Computed values

When Na2TlAsSe4 (I-42m) is calculated with DD-RSH-CAM, the calculated minimum vertical band gap is 2.729 eV.